Calculated properties

Al on a grain-boundary Sc site in L12 Al3Sc (Σ11 symmetric tilt, plane (113), axis [1-10]), antisite atoms at a planar density of 1 per 1.11 nm²
functional: DFT (PBEsol)
remark: not checked against measurements
lowest segregation energy, referenced to a substitutional site in bulk Al3Sc (negative values favour segregation): -0.93 eV

Si_Al substitutional defect at the coincidence interface between Al3Sc(111) and O-terminated SiO2(0001) (α-quartz), substituting for Al 3.1 Å from the interface plane, one solute atom per 0.87 nm², matched at 3:4 surface cells, rotated by 30°, SiO2 strained by 1.7% and 1.7%
functional: r2SCAN meta-GGA
remark: not checked against measurements; an idealized interface, with no sites tried inside the SiO2; the partner has distorted; a lower structure may exist
E_seg vs. substitutional solute in bulk Al3Sc (E_seg < 0: segregation favored): -0.27 eV

S substituting for Al at the coincidence interface of Al3Sc(111) with N-terminated TiN(111), one solute atom per 0.87 nm², matched at 1:4 surface cells, rotated by 0°, TiN strained by -3.4% and -3.4%
functional: DFT (PBEsol)
remark: not checked against measurements; an idealized interface, with no sites tried inside the TiN
lowest segregation energy, referenced to a substitutional site in bulk Al3Sc (negative values favour segregation): -0.17 eV